DFT results

- MoOI₃* dissociation to MoOI₂* + I* at the (321) surface of molybdenum: harmonic transition-state theory on RPBE//rev-vdW-DF2 (remark: a pose with a barely broken bond is lower; the barrier may be too low, as DFT didn't follow the whole path) log10 of the rate constant of the forward reaction in s⁻¹ at 200 °C 12.0, log10 of the rate constant of the forward reaction in s⁻¹ at 300 °C 12.1, log10 of the rate constant of the forward reaction in s⁻¹ at 400 °C 12.2
- reaction Ru(EtCp)(dmpd)* → Ru(CH3C(CH)CHC(CH2)CH3)(EtCp)* + H* on Ru(0001) precovered with 0.6 (EtCp) per nm², 1.59 nm² cell, dmpd: 2,4-dimethylpentadienyl: harmonic transition-state theory on RPBE//rev-vdW-DF2 (remark: may be too fast, as any rise to the separated fragments isn't counted; the reactant is unbound in this method, so this means little) log10 of the rate constant of the forward reaction in s⁻¹ at 200 °C 0.8, log10 of the rate constant of the forward reaction in s⁻¹ at 300 °C 2.9, log10 of the rate constant of the forward reaction in s⁻¹ at 400 °C 4.4
- tetragonal In₂Au₄Rb [I4/mcm, no. 140], cell and coordinates from the r²SCAN meta-GGA: hybrid DFT (HSE06) product of bulk resistivity and electron mean free path for current along a, with constant mean free path 29.0 ×10⁻¹⁶ Ω m², product of bulk resistivity and electron mean free path for current along c, with constant mean free path 12.3 ×10⁻¹⁶ Ω m², resistivity times electron mean free path (same λ for all states, from the directional mean of the conductivity) 20.0 ×10⁻¹⁶ Ω m²
- polar o-Hf₀.₅Zr₀.₅O₂ with 6.25% of the cations replaced by Ba and 3.12% of the O sites left vacant as compensation, (111) film, +2% biaxial strain, Hf₁₅Zr₁₅Ba₂O₆₂ SQS cell, single domain, axis 1 = long axis, axis 3 ∥ P (fluorite reference): r2SCAN+rVV10 (remark: the polar phase is strongly distorted) elastic constant C33 without internal-strain relaxation 418 GPa
- a-SiO₂ (4.1 OH/nm²), tetrakis(ethylmethylamido)hafnium adsorbed on a full inhibitor layer of (dimethylamino)trimethylsilane (bound by SiMe3(NMe2) + H* → SiC3H9* + C2H7N; 2.8 per nm²), 1.45 nm² periodic slab model: optB88-vdW//r2SCAN+rVV10 (remark: not checked against measurements; one patch of a glass that a learned potential made; the slab has a lower form) molecular adsorption energy (negative if bound) -1.07 eV
- surface-hydroxylated m-HfO₂(1̄11) (2.3 OH_t and 2.3 OH_br per nm²), C atom (in C4H10Al; bonded to 3 H and C; one of 2 alike) of the adsorbed product of the step O-H* + AlEt3 → O-AlEt2* + C2H6, coverage 0.76 × 10¹⁴ cm⁻²: PBEsol ΔSCF on r2SCAN+rVV10 geometries (remark: its lab check passed, but had no case like this; the product may have lower forms) carbon 1s ionisation energy referred to the adsorbate-free surface's vacuum level after calibration against a single measured line 289.52 eV
- the gas-phase dissociation GaMe2(OEt)⁻ → GaMe(OEt) + CH3⁻: ωB97M-V//ωB97X-D3(BJ) (remark: not checked against measurements; the ion is at best metastable) dissociation energy at 0 K 3.14 eV
- single Ni-for-Ti substitution 1.0 Å under the terminating Si plane of C54 TiSi₂(111), cell edges a₀ < b₀ < c₀: r2SCAN+rVV10 on rescaled rev-vdW-DF2 geometries (remark: the same calculation in rev-vdW-DF2 missed its lab check on pure metals; the clean surface is partly reconstructed) energy change on replacing one Ti with Ni (solid Ti and ferromagnetic solid Ni reservoirs) 0.95 eV, seg. energy (ref. like site at depth 4.7 Å, negative favors this site) -1.28 eV
- CH₃CH₂CH₃* dissociation to CH₃CH₂CH₂* + H* at the (111) surface of nickel: harmonic transition-state theory on rev-vdW-DF2 (remark: this method missed its lab check on barriers) log10 of the rate constant of the forward reaction in s⁻¹ at 200 °C 5.4, log10 of the rate constant of the forward reaction in s⁻¹ at 300 °C 6.6, log10 of the rate constant of the forward reaction in s⁻¹ at 400 °C 7.4, log₁₀(k_−1/s⁻¹), reverse step, per site with θ = 1 for each reacting adsorbate, T = 300 °C 7.5, log₁₀ of the surface reaction probability per collision from the gas phase at 300 °C -5.6
- cubic diamond (C), Cᵢ defect, lowest-energy configuration for each charge state: DFT (r2SCAN) relaxation volume of the defect with charge +1, electron chemical potential at the VBM 10.7 Å³, relaxation volume in charge state +1 with the Fermi level at the conduction band minimum 11.5 Å³, lowest (most negative or least positive) strain derivative of the formation energy among defect orientations, (001) biaxial tension, charge state +1, Fermi level at the valence band maximum -783 meV/%, largest (most positive) strain derivative of the formation energy among defect orientations, (001) biaxial tension, charge state +1, Fermi level at the valence band maximum -232 meV/%, strain derivative of the defect formation energy for uniaxial stress along [110] (tensile strain positive), charge state +1, E_F at the VBM, minimum over defect orientations -386 meV/%, strain coefficient of the formation energy (tension positive) for uniaxial loading along [110] with free lateral relaxation, most positive over orientations, charge +1, Fermi level at E_V -115 meV/%
- aluminum-substituted tetragonal HfO₂ (P42/nmc) with a cation doping level of 12.5%, a compensating vacancy concentration of 3.12% of O sites and sequential dopant filling of adjacent cation layers parallel to (010) of the ferroelectric phase, relaxed lattice, Hf₂₈Al₄O₆₂ simulation cell: r2SCAN+rVV10 (remark: this method missed its lab check) energy relative to the polar o-phase (Pca2_1) -5.5 meV per formula unit
- surface dissociation step Ti(NH₂)I* + * → Ti(NH)I* + H* on N/Ti-terminated TiN(100): RPBE//rev-vdW-DF2 (remark: this method puts whole depositions too far uphill) ΔE_r (each adsorbed species calculated separately) 0.56 eV
- one Bi atom adsorbed on free-standing monolayer h-BN with a six-atom (one-ring) hole whose 6 rim atoms are each capped by one H: rev-vdW-DF2 on r2SCAN+rVV10 geometries (remark: not checked against measurements; assumes that the spin changes freely) energy barrier for passing through the monolayer from the landing site 1.73 eV
- hexagonal AlTi₂N [P6₃/mmc, no. 194]: r2SCAN with spin–orbit coupling (remark: not checked against measurements) combined area of the spin-up and spin-down Fermi surfaces 22.1 Å⁻², ⟨v_F⟩ 4.33 ×10⁵ m/s, electronic density of states at the Fermi energy, N(E_F) 0.458 states/(eV atom)
- amorphous phase of In-Ga-Zn-O with 4:2:3 cation stoichiometry, O atom (bonded to 1 In, 1 Ga and 1 Zn; 3.68 Å from the defect) at an O vacancy holding two H (charge 0; as two H on metals; the missing O was bonded to 2 In and 2 Ga; nearest metals Ga at 1.7 Å, Ga at 2.2 Å, In at 2.4 Å, In at 2.4 Å and Zn at 3.6 Å): LAK on r2SCAN geometries (remark: such values missed their lab check; a learned potential made the glass) ¹⁷O NMR quadrupolar coupling parameter C_Q 5.18 MHz
- CuAu-ordered Ga₀.₅Al₀.₅As, Cu_Ga defect, ordered alloy, under the most favorable growth conditions for the defect, Δμ_Cu = 0 eV and Δμ_Ga = -0.9 eV relative to the elemental phases: r2SCAN with HSE06 band edges (remark: not checked against measurements) E_f(q = 0, E_F = E_VBM) 1.65 eV, E_f(q = -1, E_F = E_VBM) 1.91 eV, E_f(q = -2, E_F = E_VBM) 2.80 eV, energy of defect formation with the Fermi level at the gap centre 0.95 eV